Calculated properties

| crystal | symmetry | functional | result |
|---|---|---|---|
| Ge1 Mg1 Zn4 | F-43m | DFT-r2SCAN | electric field gradient Vzz at Mg 0.00 ×10²¹ V/m²; electric field gradient Vzz at Zn -2.59 ×10²¹ V/m²; electric field gradient asymmetry η at the zinc nucleus 0.00; Zn quadrupolar coupling magnitude 7.64 MHz; position of the highest-frequency peak in the zinc NQR spectrum 2.29 MHz; electric field gradient Vzz at Ge 0.00 ×10²¹ V/m² |
| C2 Cu1 Ga1 Ta4 | P-6m2 | DFT-r2SCAN | electric field gradient Vzz at Cu -7.74 ×10²¹ V/m²; electric field gradient asymmetry η at the copper nucleus 0.00; Cu quadrupolar coupling magnitude 41.2 MHz; position of the highest-frequency peak in the copper NQR spectrum 20.6 MHz; electric field gradient Vzz at Ga -13.7 ×10²¹ V/m²; electric field gradient asymmetry η at the gallium nucleus 0.00 |
| Cu1 Pd5 Sc2 | Pbam | DFT-r2SCAN | electric field gradient Vzz at Sc -0.27 ×10²¹ V/m²; electric field gradient asymmetry η at the scandium nucleus 0.12; Sc quadrupolar coupling magnitude 1.44 MHz; position of the highest-frequency peak in the scandium NQR spectrum 0.309 MHz; electric field gradient Vzz at Cu -3.24 ×10²¹ V/m²; electric field gradient asymmetry η at the copper nucleus 0.49 |
| Bi3 Mn2 Ni1 O9 | C2/c | r2SCAN+U | electric field gradient Vzz at Ni 2.34 ×10²¹ V/m²; electric field gradient asymmetry η at the nickel nucleus 0.09; Ni quadrupolar coupling magnitude 9.16 MHz; position of the highest-frequency peak in the nickel NQR spectrum 4.58 MHz; electric field gradient Vzz at Mn 1.77 ×10²¹ V/m²; electric field gradient asymmetry η at the manganese nucleus 0.38 |
| Ca2LaAu2 | Pmmn | DFT-r2SCAN | electric field gradient Vzz at La 3.68 ×10²¹ V/m²; electric field gradient asymmetry η at the lanthanum nucleus 0.81; La quadrupolar coupling magnitude 18.3 MHz; position of the highest-frequency peak in the lanthanum NQR spectrum 3.65 MHz |
| B2 Co5 Mg2 Si1 | P4/mbm | DFT-r2SCAN | electric field gradient Vzz at Mg 0.77 ×10²¹ V/m²; electric field gradient asymmetry η at the magnesium nucleus 0.59; Mg quadrupolar coupling magnitude 3.70 MHz; position of the highest-frequency peak in the magnesium NQR spectrum 1.05 MHz; electric field gradient Vzz at Si 3.06 ×10²¹ V/m²; electric field gradient asymmetry η at the silicon nucleus 0.00 |
| Ag1 Cu1 Sc1 Se3 | Cmcm | r2SCAN+rVV10 | electric field gradient Vzz at Ag 2.40 ×10²¹ V/m²; electric field gradient asymmetry η at the silver nucleus 0.74; electric field gradient Vzz at Cu 1.07 ×10²¹ V/m²; electric field gradient asymmetry η at the copper nucleus 0.61; Cu quadrupolar coupling magnitude 5.72 MHz; position of the highest-frequency peak in the copper NQR spectrum 3.03 MHz |
| Cu1 Mg5 | P4/mmm | DFT-r2SCAN | electric field gradient Vzz at Cu 1.52 ×10²¹ V/m²; electric field gradient asymmetry η at the copper nucleus 0.00; Cu quadrupolar coupling magnitude 8.11 MHz; position of the highest-frequency peak in the copper NQR spectrum 4.05 MHz |